| Crystal | Case | Functional | Remark | Result |
|---|---|---|---|---|
| aqueous-phase Si-N cleavage by HF + HCl in Si(NHSiH3)F2-NHSiH3 (SiN cluster model) | with 3 extra water molecules treated explicitly, 1 mol L⁻¹ preassembled etchant, via an associative pathway | r2SCAN-D4/SMD//B3LYP-D4 | this method missed its lab check; ωB97M-V's Si-N barriers are far below those from measured etch rates | Gibbs free energy of activation ΔG‡ at 25 °C for the greatest climb from the reactants or any previously reached minimum 55.9 kJ mol⁻¹; decadic logarithm of the Eyring–Polanyi rate per bond in s⁻¹ at 25 °C with the pre-formed etchant complex at 1 mol dm⁻³ 3.0 |
| Si–Ge bond cleavage in Si(GeH3)(OH)2-GeH3 (a cluster model of SiGe) by HF in aqueous solution | 4 additional explicit water molecules, 1 M etchant, associative mechanism | ωB97M-V/C-PCM//B3LYP-D4 | this method missed its lab check; ωB97M-V's barriers for Ge and SiGe are far above those from measured etch rates | Gibbs free energy of activation ΔG‡ at 25 °C for the greatest climb from the reactants or any previously reached minimum 62.4 kJ mol⁻¹; log10 of the per-bond transition state theory rate in s⁻¹ at 25 °C in 1 M etchant 1.9 |
| aqueous cleavage of the Si-Ge bond of Si(OH)-Ge at a corner of a ten-atom cage cut from silicon and capped with H, as on a (111) face, with Si elsewhere (a cluster model of SiGe) by OH⁻ | microsolvated by 3 extra waters, 1 mol/L etchant, associative route, not the most favorable path found | ωB97M-V/C-PCM//B3LYP-D4 | this method missed its lab check; ωB97M-V's barriers for Ge and SiGe are far above those from measured etch rates | Gibbs free energy of activation ΔG‡ at 25 °C for the greatest climb from the reactants or any previously reached minimum 54.9 kJ mol⁻¹ |
| the aqueous cleavage of the Sn-O bond of Sn(OH)3-OSn(OH)3 (a cluster model of SnO2) by F⁻ | 6 further explicit waters, etchant at 1 mol/L, an alternative to the lowest path found, a path on which the metal first binds the new group | ωB97M-V/SMD//B3LYP-D4 | this method missed its lab check; rough, as a constrained structure stands in for a saddle; the metal has fewer neighbors than in many solids, so may react far more easily than its film; the metal may hold too few waters; ωB97M-V's barriers on metals are below measured ones; forms with a further bridge, which can be much lower, were left out | Gibbs free energy of activation ΔG‡ at 25 °C for the greatest climb from the reactants or any previously reached minimum 52.7 kJ mol⁻¹ |
| the aqueous cleavage of the Hf-O bond of Hf(OH)3-OHf(OH)3 (a cluster model of HfO2) by H3PO4 | 4 further explicit waters, etchant at 1 mol/L, a path on which the metal first binds the new group | r2SCAN-D4/SMD//B3LYP-D4 | this method missed its lab check; the metal has fewer neighbors than in many solids, so may react far more easily than its film; the metal may hold too few waters; ωB97M-V's barriers on metals are below measured ones; forms with a further bridge, which can be much lower, were left out | Gibbs free energy of activation ΔG‡ at 25 °C for the greatest climb from the reactants or any previously reached minimum 48.0 kJ mol⁻¹; log10 of the per-bond transition state theory rate in s⁻¹ at 25 °C in 1 M etchant 4.4 |
| Si-Si back-bond oxidation of edge Si(OH)F-Si on an H-saturated Si10 cluster mimicking a (100) silicon face, by peroxyacetic acid and HF in water | 3 additional explicit water molecules, 1 M preassociated etchant, stepwise oxidation | ωB97M-V/C-PCM//B3LYP-D4 | this method missed its lab check | Gibbs free energy of activation ΔG‡ at 25 °C for the greatest climb from the reactants or any previously reached minimum 66.9 kJ mol⁻¹; decadic logarithm of the Eyring–Polanyi rate per bond in s⁻¹ at 25 °C with the pre-formed etchant complex at 1 mol dm⁻³ 1.1 |
| NH3-assisted hydrolysis of the Si–N bond in the silicon nitride cluster model Si(NHSiH3)F2-NHSiH3 in aqueous solution | microsolvated by 3 extra waters, 1 mol/L etchant, associative route, not the most favorable path found | PBE0-D3(BJ)/SMD//B3LYP-D4 | this method missed its lab check; ωB97M-V's Si-N barriers are far below those from measured etch rates | Gibbs free energy of activation ΔG‡ at 25 °C for the greatest climb from the reactants or any previously reached minimum 41.7 kJ mol⁻¹ |
| oxidation by aqueous ClO⁻ of the Si-Si bond at a (100)-like Si(OH)F-Si edge site of the H-terminated Si10 cage model of silicon | 3 additional explicit water molecules, 1 M etchant, single-step oxidation, alternative to the lowest pathway found | PBE0-D3(BJ)/SMD//B3LYP-D4 | this method missed its lab check; only the oxidant's O transfer was searched, and its Cl transfer may be much faster | Gibbs free energy of activation ΔG‡ at 25 °C for the greatest climb from the reactants or any previously reached minimum 40.7 kJ mol⁻¹ |
| H2O2-mediated cleavage of the Ge–N bond in aqueous solution (O–O bond preserved, oxidised germanium nitride surface modelled as a GeF3-NH2 cluster) | microsolvated by 3 extra waters, 1 mol/L etchant, associative route, not the most favorable path found | PBE0-D3(BJ)/SMD//B3LYP-D4 | this method missed its lab check; rough, as a constrained structure stands in for a saddle; a structure keeps a stray imaginary mode | Gibbs free energy of activation ΔG‡ at 25 °C for the greatest climb from the reactants or any previously reached minimum 80.6 kJ mol⁻¹ |
| Hf-O bond-breaking reaction in wet etching of Hf silicate by aqueous HCl (cluster model Hf(OSiH3)2(OH)-OSiH3) | 3 extra explicit H2O, [preassociated etchant] = 1 M, via initial coordination of the entering group to the metal | LC-ωPBE-D3(BJ)/SMD//B3LYP-D4 | this method missed its lab check; the metal has fewer neighbors than in many solids, so may react far more easily than its film; the metal may hold too few waters; ωB97M-V's barriers on metals are below measured ones; forms with a further bridge, which can be much lower, were left out | Gibbs free energy of activation ΔG‡ at 25 °C for the greatest climb from the reactants or any previously reached minimum 66.4 kJ mol⁻¹; decadic logarithm of the Eyring–Polanyi rate per bond in s⁻¹ at 25 °C with the pre-formed etchant complex at 1 mol dm⁻³ 1.2 |
| aqueous oxidation of the Si-Ge bond of SiH2-Ge on an edge of a ten-atom cage cut from silicon and capped with H, as on a (100) face, with Si elsewhere (a cluster model of SiGe) by HO2⁻ | with 3 extra water molecules treated explicitly, 1 mol L⁻¹ etchant, oxidation via a multistep mechanism | LC-ωPBE-D3(BJ)/SMD//B3LYP-D4 | this method missed its lab check; ωB97M-V's barriers for Ge and SiGe are far above those from measured etch rates | Gibbs free energy of activation ΔG‡ at 25 °C for the greatest climb from the reactants or any previously reached minimum 82.4 kJ mol⁻¹; log10 of the per-bond transition state theory rate in s⁻¹ at 25 °C in 1 M etchant -1.6 |
| the aqueous cleavage of the Ti-O bond of Ti(OH)3-OTi(OH)3 (a cluster model of TiO2) by H3PO4 | 2 further explicit waters, etchant at 1 mol/L, an alternative to the lowest path found, a path on which the metal first binds the new group | ωB97M-V/C-PCM//B3LYP-D4 | this method missed its lab check; the metal has fewer neighbors than in many solids, so may react far more easily than its film; the metal may hold too few waters; ωB97M-V's barriers on metals are below measured ones; forms with a further bridge, which can be much lower, were left out | Gibbs free energy of activation ΔG‡ at 25 °C for the greatest climb from the reactants or any previously reached minimum 70.1 kJ mol⁻¹ |